Computed values

According to transition-state theory on HSE06-D3(BJ)//r2SCAN+rVV10, the reaction RuCpEt(CO)2 → Ru(C5H5)Et(CO)* + CO (RuCpEt(CO)2 = dicarbonyl(cyclopentadienyl)(ethyl)ruthenium) on amorphous TiO2 surface bearing 4.1 OH groups per nm² (1.46 nm² supercell, gas pressure 10 Pa) (remark: r2SCAN+rVV10 missed its lab check on sticking probabilities; one patch of a glass that a learned potential made; with estimated vibrations) has a base-10 logarithm of the per-site net rate in s⁻¹ at 150 °C, assuming no competing reactions of -14.4, a base-10 logarithm of the per-site net rate in s⁻¹ at 250 °C, assuming no competing reactions of -12.0, a base-10 logarithm of the per-site net rate in s⁻¹ at 350 °C, assuming no competing reactions of -10.3 and a base-10 logarithm of the per-site net rate in s⁻¹ at 450 °C, assuming no competing reactions of -9.0.

According to HSE06 on r2SCAN+rVV10 geometries, In-doped wurtzite AlN with In on 8.33% of cation sites ((0001) thin film, +3% epitaxial strain, one Al44In4N48 SQS supercell, lowest unconstrained path found for ferroelectric switching of 48 f.u.) has a calculated energy band gap (at the transition state) of 4.04 eV.

At the ωB97X-D3(BJ) level, the reactant complex of the gas-phase oxygen transfer WO3 + CO → WO2 + CO2 (singlet) shows an entropy with respect to the infinitely separated reactants (298 K, 1 bar) of -137.1 J/(mol K), a length of the additional W-C bond between the two reactants of 2.24 Å, a MBO(W–C) for the additional bond between reactants 1 and 2 of 0.45 and an overall charge on the first reactant's atoms by Hirshfeld (stockholder) partitioning of -0.34 e.

At the harmonic transition-state theory on r2SCAN+rVV10//rev-vdW-DF2 level, the step in which adsorbed H2O and adsorbed Cl react to give adsorbed HCl and adsorbed OH on Ru(0001) (remark: the same calculation in rev-vdW-DF2 missed its lab check on barriers; only an estimate, as no saddle converged) shows a log10 of the forward rate coefficient in s⁻¹ per surface site at 200 °C, for unit coverages of the reactants of -2.1, a log10 of the forward rate coefficient in s⁻¹ per surface site at 300 °C, for unit coverages of the reactants of 0.6, a log10 of the forward rate coefficient in s⁻¹ per surface site at 400 °C, for unit coverages of the reactants of 2.5 and a log10 k_b (s⁻¹ per site, unit coverages) at 300 °C of 13.0.

According to harmonic transition-state theory on optB88-vdW//rev-vdW-DF2, cyclo[CH(SiCl3)CHCHCHCH]* -> (Cp)* + SiCl3* on Si-terminated Mo3Si(110) (remark: the same calculation in rev-vdW-DF2 missed its lab check on barriers) has a log10 of the forward rate constant in s⁻¹ at 200 °C of 7.8, a log10 of the forward rate constant in s⁻¹ at 300 °C of 8.7, a log10 of the forward rate constant in s⁻¹ at 400 °C of 9.3, a log10 k_b (s⁻¹ per site, unit coverages) at 300 °C of -1.8 and a log10 of the reaction probability per incident gas molecule at 300 °C of -2.2.

At the LAK on r2SCAN geometries level, an O atom (bonded to 3 Ga; 3.06 Å from the defect) at an O vacancy holding two H (charge 0; as two H on metals; the missing O was bonded to 4 Ga; nearest metals Ga at 1.8 Å, Ga at 2.1 Å, Ga at 2.2 Å, Ga at 2.3 Å and Ga at 3.2 Å) in amorphous Ga2O3 (a-Ga2O3) (remark: such values missed their lab check; a learned potential made the glass) shows an oxygen-17 quadrupolar coupling C_Q of 4.79 MHz.

At the RPBE//rev-vdW-DF2 level, the reaction Rh(cod)Cp(g) + 13 (CH3)2NNH2(g) → Rh(s) + 13 CH3NCH2(g) + 13 HCN(g) + 43/2 H2(g) (cod: 1,5-cyclooctadiene) (remark: this method missed its lab check, putting depositions too far uphill) shows a reaction energy (electronic) of 18.05 eV, a ΔG_rxn (200 °C, each gas at 1 bar) of -11.78 eV, a ΔG_rxn (300 °C, each gas at 1 bar) of -16.69 eV and a ΔG_rxn (400 °C, each gas at 1 bar) of -21.66 eV.

At the ωB97M-V//ωB97X-D3(BJ) level, gaseous TaF5(NHMe2) (name: (dimethylamine)pentafluorotantalum) shows a N 2p component of the MO emptied upon vertical ionization of 52 %, a H 1s component of the MO emptied upon vertical ionization of 19 %, a C 2p component of the MO emptied upon vertical ionization of 12 %, a F 2p component of the MO emptied upon vertical ionization of 9 % and a root-mean-square radius of the orbital emptied on vertical ionisation of 1.8 Å.

At the r2SCAN+rVV10//rev-vdW-DF2 level, AlH2Cp adsorbed on Al-terminated Al3Ta(110) (remark: the same calculation in rev-vdW-DF2 missed its lab check) shows a formation energy (against AlH2Cp(g)) of -2.74 eV and a formation energy (reference species: Al(s), CH4(g), H2(g)) of 4.67 eV.

According to binary-encounter-Bethe (BEB) theory on Hartree-Fock orbitals with an ωB97M-V threshold, gaseous SeCl (name: selenium monochloride) (remark: not checked against measurements) has a peak total electron-impact ionisation cross-section of 7.18 Å² and a peak position of the electron-impact ionization cross section of 64 eV.

According to r2SCAN+rVV10//rev-vdW-DF2, surface decomposition of PH2* to PH* + H* on the Si termination of tetragonal-phase MoSi2(112) (remark: the same calculation in rev-vdW-DF2 missed its lab check) has a forward barrier E_a,fwd, referenced to the adsorbed reactant of 0.57 eV.

At the RPBE//r2SCAN+rVV10 level, a full inhibitor layer of hexafluoroacetylacetone (enol) (bound by Hhfac → C5HO2F6* + ½ H2) on clean molybdenum (110) surface (lateral cell area 1.54 nm², 2.6 molecules per square nanometre) (remark: r2SCAN+rVV10 missed its lab check on layers' densities and losses) shows an average reaction energy per molecule of -1.01 eV and a reaction energy for re-adsorption of the most weakly bound molecule of -0.10 eV.